{"compound": "reaction 29/2 ZrSi2(s) + Zr(CH3O)(MeCp)2(CH3)(g) → 1/2 ZrO2(s) + 15 ZrSi(s) + 14 SiC(s) + 10 H2(g)", "method": "optB88-vdW//rev-vdW-DF2", "remark": "this method missed its lab check, putting depositions too far uphill", "electronic energy of reaction [eV]": -8.27, "Gibbs reaction energy at 200 °C, all gases at 1 bar each [eV]": -14.05, "Gibbs reaction energy at 300 °C, all gases at 1 bar each [eV]": -14.82, "Gibbs reaction energy at 400 °C, all gases at 1 bar each [eV]": -15.59}
{"compound": "reaction Ni(EtCp)2(g) + Al(CH3)3(g) → NiAl(s) + 2 cyclo[C(CHCH3)CHCHCHCH](g) + 3/2 C2H4(g) + 5/2 H2(g)", "method": "RPBE//rev-vdW-DF2", "remark": "this method missed its lab check, putting depositions too far uphill", "electronic energy of reaction [eV]": 1.32, "Gibbs reaction energy at 200 °C, all gases at 1 bar each [eV]": -1.53, "Gibbs reaction energy at 300 °C, all gases at 1 bar each [eV]": -2.01, "Gibbs reaction energy at 400 °C, all gases at 1 bar each [eV]": -2.50}
{"compound": "reaction Rh(EtCp)(chd)(g) + 7 NH3(g) → Rh(s) + C6H6(g) + 7 HCN(g) + 25/2 H2(g)", "system": "chd: 1,3-cyclohexadiene", "method": "RPBE//rev-vdW-DF2", "remark": "this method missed its lab check, putting depositions too far uphill", "electronic energy of reaction [eV]": 13.95, "Gibbs reaction energy at 200 °C, all gases at 1 bar each [eV]": 3.02, "Gibbs reaction energy at 300 °C, all gases at 1 bar each [eV]": 1.35, "Gibbs reaction energy at 400 °C, all gases at 1 bar each [eV]": -0.36}
{"compound": "the reaction MoCp2Cl2(g) + 2 AlH3(N(CH3)3)(g) → Mo(s) + 2 AlCl(g) + 2 N(CH3)3(g) + 5/2 CH2CHCCH(g) + 3 H2(g)", "method": "optB88-vdW//rev-vdW-DF2", "remark": "this method missed its lab check, putting depositions too far uphill", "electronic energy of reaction [eV]": 7.23, "Gibbs reaction energy at 200 °C, all gases at 1 bar each [eV]": 1.76, "Gibbs reaction energy at 300 °C, all gases at 1 bar each [eV]": 0.72, "Gibbs reaction energy at 400 °C, all gases at 1 bar each [eV]": -0.32}
{"compound": "WBr5(g) + 5 Zn(C2H5)2(g) -> W(s) + 5 Zn(C2H5)Br(g) + 5 C2H4(g) + 5/2 H2(g)", "method": "RPBE//rev-vdW-DF2", "remark": "this method missed its lab check, putting depositions too far uphill", "electronic energy of reaction [eV]": -0.96, "Gibbs reaction energy at 200 °C, all gases at 1 bar each [eV]": -5.91, "Gibbs reaction energy at 300 °C, all gases at 1 bar each [eV]": -6.79, "Gibbs reaction energy at 400 °C, all gases at 1 bar each [eV]": -7.67}
{"compound": "reaction 5 Ti(N(CH3)2)4(g) + 9 SiH2Cl2(g) -> Ti5Si3(s) + 6 SiHCl3(g) + 20 CH3NCH2(g) + 16 H2(g), per formula unit of Ti5Si3", "method": "rev-vdW-DF2", "remark": "this method missed its lab check, putting depositions too far uphill", "electronic energy of reaction [eV]": 26.09, "Gibbs reaction energy at 200 °C, all gases at 1 bar each [eV]": 4.57, "Gibbs reaction energy at 300 °C, all gases at 1 bar each [eV]": 0.84, "Gibbs reaction energy at 400 °C, all gases at 1 bar each [eV]": -2.94}
{"compound": "reaction Co(tmeda)Cl2(g) + 3 SiH3CH3(g) → CoSi2(s) + tmeda(g) + SiCl2(g) + 3/2 C2H2(g) + 15/2 H2(g)", "system": "tmeda: tetramethylethylenediamine", "method": "rev-vdW-DF2", "remark": "this method missed its lab check, putting depositions too far uphill", "electronic energy of reaction [eV]": 4.63, "Gibbs reaction energy at 200 °C, all gases at 1 bar each [eV]": -0.24, "Gibbs reaction energy at 300 °C, all gases at 1 bar each [eV]": -1.06, "Gibbs reaction energy at 400 °C, all gases at 1 bar each [eV]": -1.90}
{"compound": "the reaction 2 NiCp(NO)(g) + 3/2 [AlCl3]2(g) + 15/2 H2(g) → Ni2Al3(s) + 2 CpH(g) + N2(g) + 9 HCl(g) + 2 H2O(g)", "method": "r2SCAN+rVV10//rev-vdW-DF2", "remark": "this method missed its lab check, putting depositions too far uphill", "electronic energy of reaction [eV]": 3.11, "Gibbs reaction energy at 200 °C, all gases at 1 bar each [eV]": 1.05, "Gibbs reaction energy at 300 °C, all gases at 1 bar each [eV]": 0.54, "Gibbs reaction energy at 400 °C, all gases at 1 bar each [eV]": 0.04}
{"compound": "reaction Pt(MeCp)(CH3)3(g) + 10 H2(g) → Pt(s) + 9 CH4(g)", "method": "RPBE//rev-vdW-DF2", "remark": "this method missed its lab check, putting depositions too far uphill", "electronic energy of reaction [eV]": -10.74, "Gibbs reaction energy at 200 °C, all gases at 1 bar each [eV]": -8.42, "Gibbs reaction energy at 300 °C, all gases at 1 bar each [eV]": -8.23, "Gibbs reaction energy at 400 °C, all gases at 1 bar each [eV]": -8.00}
{"compound": "the reaction Ni(CH2CHCH2)Cp(g) + 21 O3(g) → Ni(s) + 8 CO2(g) + 21 O2(g) + 5 H2O(g)", "method": "optB88-vdW//rev-vdW-DF2", "remark": "this method missed its lab check, putting depositions too far uphill", "electronic energy of reaction [eV]": -73.55, "Gibbs reaction energy at 200 °C, all gases at 1 bar each [eV]": -81.30, "Gibbs reaction energy at 300 °C, all gases at 1 bar each [eV]": -83.01, "Gibbs reaction energy at 400 °C, all gases at 1 bar each [eV]": -84.67}
{"compound": "the reaction TiCpCl3(g) + 17/3 SiH2Cl2(g) → TiSi2(s) + 5/3 CH3CCH(g) + 11/3 SiCl2(g) + 4/3 H2(g) + 7 HCl(g)", "method": "r2SCAN+rVV10//rev-vdW-DF2", "remark": "this method missed its lab check, putting depositions too far uphill", "electronic energy of reaction [eV]": 14.99, "Gibbs reaction energy at 200 °C, all gases at 1 bar each [eV]": 9.86, "Gibbs reaction energy at 300 °C, all gases at 1 bar each [eV]": 8.87, "Gibbs reaction energy at 400 °C, all gases at 1 bar each [eV]": 7.88}
{"compound": "deposition reaction Ni(PF3)4 + 2 SiH2I2 → NiSi + SiI4 + 4 PF3 + 2 H2 (solid NiSi, all other species gaseous)", "method": "optB88-vdW//rev-vdW-DF2", "remark": "this method missed its lab check, putting depositions too far uphill", "electronic energy of reaction [eV]": 0.85, "Gibbs reaction energy at 200 °C, all gases at 1 bar each [eV]": -2.06, "Gibbs reaction energy at 300 °C, all gases at 1 bar each [eV]": -2.60, "Gibbs reaction energy at 400 °C, all gases at 1 bar each [eV]": -3.14}
{"compound": "reaction Ir(C2H4)2(acac)(g) + 7 H2O(g) → Ir(s) + 9 CO(g) + 29/2 H2(g)", "system": "acac: acetylacetonate", "method": "r2SCAN+rVV10//rev-vdW-DF2", "remark": "this method missed its lab check, putting depositions too far uphill", "electronic energy of reaction [eV]": 16.01, "Gibbs reaction energy at 200 °C, all gases at 1 bar each [eV]": 3.05, "Gibbs reaction energy at 300 °C, all gases at 1 bar each [eV]": 1.01, "Gibbs reaction energy at 400 °C, all gases at 1 bar each [eV]": -1.05}
{"compound": "overall reaction 2 RuH2(PF3)4(g) + 3 SiCl4(g) + 4 H2(g) ⟶ Ru2Si3(s) + 8 PF3(g) + 12 HCl(g)", "method": "RPBE//rev-vdW-DF2", "remark": "this method missed its lab check, putting depositions too far uphill", "electronic energy of reaction [eV]": 8.59, "Gibbs reaction energy at 200 °C, all gases at 1 bar each [eV]": -0.15, "Gibbs reaction energy at 300 °C, all gases at 1 bar each [eV]": -1.85, "Gibbs reaction energy at 400 °C, all gases at 1 bar each [eV]": -3.53}
{"compound": "reaction Ru(hfac)2(CO)2(g) + 2 AlH3(N(CH3)3)(g) → Ru(s) + 2 AlH2(hfac)(g) + 2 N(CH3)3(g) + 2 CO(g) + H2(g)", "system": "hfac: hexafluoroacetylacetonate", "method": "rev-vdW-DF2", "remark": "this method missed its lab check, putting depositions too far uphill", "electronic energy of reaction [eV]": 0.03, "Gibbs reaction energy at 200 °C, all gases at 1 bar each [eV]": -3.22, "Gibbs reaction energy at 300 °C, all gases at 1 bar each [eV]": -3.83, "Gibbs reaction energy at 400 °C, all gases at 1 bar each [eV]": -4.44}
{"compound": "reaction Cu(P(CH3)3)Cp(g) + 25/4 O2(g) → Cu(s) + P(CH3)3(g) + 5 CO2(g) + 5/2 H2O(g)", "method": "optB88-vdW//rev-vdW-DF2", "remark": "this method missed its lab check, putting depositions too far uphill", "electronic energy of reaction [eV]": -26.81, "Gibbs reaction energy at 200 °C, all gases at 1 bar each [eV]": -27.24, "Gibbs reaction energy at 300 °C, all gases at 1 bar each [eV]": -27.37, "Gibbs reaction energy at 400 °C, all gases at 1 bar each [eV]": -27.49}